Computed values

Within at 0 K, r2SCAN, MgNa2P2Zn in Pna21, no. 33 is found to have a largest component of the clamped Pockels tensor of 2.35 pm/V, a clamped Pockels figure of merit n³r maximised over direction of 48.1 pm/V and a maximum clamped n³r/ε (ε along the applied field) of 2.73 pm/V.